Calculated properties

- methylated amorphous SiO2 (a model of SiOCH), with 2.8 Si-CH3 and 1.4 OH per nm², reaction O-H* + RuCpEt(CO)2 → O-RuEt(CO)2* + CpH (RuCpEt(CO)2 = dicarbonyl(cyclopentadienyl)(ethyl)ruthenium) at a full inhibitor layer of bis(dimethylamino)dimethylsilane (bound by SiMe2(NMe2)2 + H* → SiC4H12N* + C2H7N; 0.7 per nm²), 1.45 nm² cell, gas at 10 Pa: transition-state theory on HSE06-D3(BJ)//r²SCAN+rVV10 (remark: not checked against measurements; one patch of a glass that a learned potential made; the slab may have a lower form; with estimated vibrations) Arrhenius activation energy of the reaction from the adsorbed state at 250 °C 1.76 eV, common logarithm of the forward reaction rate coefficient (per second, from the adsorbed state) at 250 °C -4.6, log10 of the back-reaction rate constant in s⁻¹ at 250 °C 10.6, Arrhenius activation energy of the gaseous product's desorption step, 250 °C 0.74 eV, log10 of the rate coefficient for desorption of the gaseous product in s⁻¹ at 250 °C 10.4, log10 of the probability of reaction per gas-surface collision at 250 °C -17.1
- bare TiN(100) slab, reaction Ru(EtCp)2 → C14H17Ru* + H* (by C-H scission, on the surface's metal atoms; Ru(EtCp)2 = bis(ethylcyclopentadienyl)ruthenium) at a full inhibitor layer of trimethoxy(propyl)silane (bound by Si(nPr)(OMe)3 → SiC5H13O2* + CH3O*; 1.7 per nm²), 1.78 nm² cell, gas at 10 Pa: transition-state theory on optB88-vdW//r²SCAN+rVV10 (remark: not checked against measurements; from a constrained structure, not a true saddle; its electronic state is in doubt; other bonds change too; with estimated vibrations) Arrhenius activation energy of the reaction from the adsorbed state at 250 °C 2.12 eV, common logarithm of the forward reaction rate coefficient (per second, from the adsorbed state) at 250 °C -6.9
- Cu (111), bare, reaction Hf(NO3)4 → HfN4O12* (with its ring open) at a full inhibitor layer of acetylacetone (enol) (bound by Hacac → C5H7O2* + ½ H2; 2.7 per nm²), 1.48 nm² cell, gas at 10 Pa: transition-state theory on rev-vdW-DF2//r²SCAN+rVV10 (remark: not checked against measurements; the inhibitors move aside, over an unknown barrier; with estimated vibrations) Arrhenius activation energy of the reaction from the adsorbed state at 250 °C 0.16 eV, common logarithm of the forward reaction rate coefficient (per second, from the adsorbed state) at 250 °C 11.6, log10 of the back-reaction rate constant in s⁻¹ at 250 °C -0.7, log10 of the probability of reaction per gas-surface collision at 250 °C 0.0
- amorphous TiO2 with 4.1 OH/nm², reaction O-H* + MoO2Cl2 → O-MoO2Cl* + HCl at a full inhibitor layer of 3-hexyne (bound by hexyne + H* → C6H11*; 2.7 per nm²), less one molecule per cell,, 1.46 nm² cell, gas at 10 Pa: transition-state theory on r²SCAN+rVV10 (remark: not checked against measurements; an unconfirmed saddle; one patch of a glass that a learned potential made; with estimated vibrations) Arrhenius activation energy of the reaction from the adsorbed state at 400 °C 0.14 eV, log₁₀ of the Arrhenius prefactor for the surface reaction starting from the adsorbed state, in s⁻¹, at 400 °C 13.2, common logarithm of the forward reaction rate coefficient (per second, from the adsorbed state) at 400 °C 12.1, log10 of the back-reaction rate constant in s⁻¹ at 400 °C 12.6, log10 of the probability of reaction per gas-surface collision at 400 °C 0.0